Computed values

Calculations on the (010) surface of Mg2Au3Cu (space group Cmmm, No. 65) (13.4 Å thick layer) with DFT (PBEsol) yield a surface energy per unit area of 1.07 J m-2.
Calculations on the (11-20) surface of BaOsF6 (space group R-3, No. 148) (3.7 Å thick layer) with r2SCAN meta-GGA yield a surface energy per unit area of 0.28 J m-2.
Calculations on the (001) surface of Mo5Al3 (space group I4/mcm, No. 140) (11.1 Å thick layer) with vdW-DF3-opt2 (remark: doubtful: it includes the strain energy of another functional's geometry) yield a surface energy per unit area of 2.56 J m-2.
Calculations on the (100) surface of Cs2HfCl4Br2 (space group C2/m, No. 12) (19.1 Å thick layer) with HISS+SOC (remark: doubtful: it includes the strain energy of another functional's geometry) yield a surface energy per unit area of 0.09 J m-2.
Calculations on the (111) surface of La6CSb2 (space group Fm-3m, No. 225) (11.5 Å thick layer) with HSE06 hybrid DFT (remark: doubtful: it includes the strain energy of another functional's geometry) yield a surface energy per unit area of 0.62 J m-2.
With HSE06 hybrid DFT, we obtain for the (010) surface of AgGeSiP3 (space group Cm, No. 8) (7.5 Å thick layer) (remark: doubtful: it includes the strain energy of another functional's geometry) a surface energy per unit area of 0.65 J m-2.
Calculations on the (110) surface of V9Ir (space group C2/m, No. 12) (7.9 Å thick layer) with r2SCAN meta-GGA yield a surface energy per unit area of 3.05 J m-2.
With r²SCAN+rVV10, we obtain for the (010) surface of Ni3AgSn3 (space group Cm, No. 8) (6.1 Å thick layer) (remark: doubtful: it includes the strain energy of another functional's geometry) a surface energy per unit area of 1.26 J m-2.
With DFT (PBEsol), we obtain for the (101) surface of SrY4In5 (space group P4/mmm, No. 123) (11.1 Å thick layer) a surface energy per unit area of 1.14 J m-2.
With r2SCAN meta-GGA, we obtain for the (110) surface of Ti3GaO (space group Cmcm) (5.9 Å film) a surface energy per unit area of 2.09 J m-2.
With HSE06 hybrid DFT, we obtain for the (010) surface of ordered Zr0.5Ti1.5N (space group Amm2, No. 38) (3.5 Å thick layer) (remark: doubtful: it includes the strain energy of another functional's geometry) a surface energy per unit area of 2.33 J m-2.
With LDA (VWN), we obtain for the (110) surface of Ag4Cu (space group P4/mmm, No. 123) (8.1 Å thick layer) (remark: doubtful: it includes the strain energy of another functional's geometry) a surface energy per unit area of 1.35 J m-2.
With r2SCAN meta-GGA, we obtain for the (010) surface of ScVO4 (space group P2/c) (5.2 Å film) a surface energy per unit area of 0.22 J m-2.
Calculations on the (110) surface of Ta4Mo5 (space group I4/mmm) (6.8 Å film) with DFT (PBEsol) yield a surface energy per unit area of 3.01 J m-2.
Calculations on the (11-20) surface of Ti4SnC2Se (space group P-6m2, No. 187) (8.0 Å thick layer) with DFT (PBEsol) yield a surface energy per unit area of 2.20 J m-2.
With DFT (PBEsol), we obtain for the (100) surface of K2CuVS4 (space group Fddd, No. 70) (4.0 Å thick layer) a surface energy per unit area of 0.97 J m-2.
Calculations on the (101) surface of Ag2CdI4 (space group I-42m) (11.3 Å film) with HISS (remark: doubtful: it includes the strain energy of another functional's geometry) yield a surface energy per unit area of 0.08 J m-2.
Calculations on the (001) surface of Ru5PdGa6 (space group Immm, No. 71) (19.1 Å thick layer) with PET-OMat-S (machine-learned potential) yield a surface energy per unit area of 1.56 J m-2.
With HSE06 hybrid DFT, we obtain for the (001) surface of Nb10Mo (space group C2/m, No. 12) (12.3 Å thick layer) (remark: doubtful: it includes the strain energy of another functional's geometry) a surface energy per unit area of 2.55 J m-2.
Calculations on the (001) surface of barium triselenide (space group Cmcm, No. 63) (11.7 Å thick layer) with PET-OMAD-S (machine-learned potential) yield a surface energy per unit area of 0.20 J m-2.
With PET-OMat-S (machine-learned potential), we obtain for the (10-10) surface of AgCuNiSn (space group R-3m, No. 166) (5.0 Å thick layer) a surface energy per unit area of 0.77 J m-2.
With MACE-MPA-0 (machine-learned potential), we obtain for the (100) surface of Sc5HfN4 (space group C2/m, No. 12) (20.2 Å thick layer) a surface energy per unit area of 1.11 J m-2.
With optPBE-vdW, we obtain for the (100) surface of UBN (space group Cmcm, No. 63) (3.5 Å thick layer) (remark: doubtful: it includes the strain energy of another functional's geometry) a surface energy per unit area of 2.59 J m-2.
Calculations on the (001) surface of Ni2SeTe2 (space group P-1, No. 2) (14.9 Å thick layer) with DFT-LDA (remark: doubtful: it includes the strain energy of another functional's geometry) yield a surface energy per unit area of 0.37 J m-2.